Computed values

## shorted metal-ferroelectric-metal structure of Pca2_1 HfO₂(001) with Ru(0001) as top and bottom electrodes, 8 cation planes thick, hcp Ru strained to fit the film, abrupt single-domain model, polarization counted from cubic fluorite
PBEsol on r2SCAN+rVV10 geometries results
remark: not checked against measurements; the electrode is strained by up to 6.4%
out-of-plane electric field E_z inside the film (negative if antiparallel to P): 1.1 MV/cm

## amorphous SiO₂ with a surface OH density of 4.1 nm⁻², band of the O-H stretch of hydrogen-bonded OH bonded to Si (the lower in wavenumber of 2 such; one mode per cell) at the reacting site after the step O-H* + O-Hf(C5H5)(NMe2)2* → (O)2Hf(C5H5)(NMe2)* + HNMe2 (earlier: HfCp(NMe2)3 binds at O-H and loses NMe2 as HNMe2), 1.5 nm² cell
GGA-PBEsol results
remark: such values missed their lab check in r2SCAN+rVV10; one small patch, and a learned potential made the glass; the product may have lower forms
harmonic vibrational frequency: 2913 cm-1

## a-HfO₂ (6.7 OH/nm²), reaction Hf(NMe2)4 → HfC8H24N4(H)* (in which the surface's O-H bond parts, with what it took from the surface in brackets; Hf(NMe2)4 = tetrakis(dimethylamido)hafnium) at a full inhibitor layer of butylamine (bound by BuNH2 + OH* → C4H10N* + H2O; 4.2 per nm²), less one molecule per cell,, 1.19 nm² cell, gas at 10 Pa
transition-state theory on rev-vdW-DF2//r2SCAN+rVV10 results
remark: not checked against measurements; from a constrained structure, not a true saddle; one patch of a glass that a learned potential made; the product can fall back, so it assumes a further step that takes 1 s; the top may be a constrained point on the way into the layer; with estimated vibrations
base-10 logarithm of the per-site net rate in s⁻¹ at 150 °C, assuming no competing reactions: -15.4
base-10 logarithm of the per-site net rate in s⁻¹ at 250 °C, assuming no competing reactions: -16.4
base-10 logarithm of the per-site net rate in s⁻¹ at 350 °C, assuming no competing reactions: -17.1

## N/Mo(110), the most weakly bound atom of an adsorbed layer of 10.7 N atoms/nm² (6 per cell), with the others left on the surface, most stable site
rev-vdW-DF2 results
max. host atom displacement (combined effect of all N in the cell): 0.47 Å
energy needed to deform the host lattice to accommodate all N atoms in the cell: 1.74 eV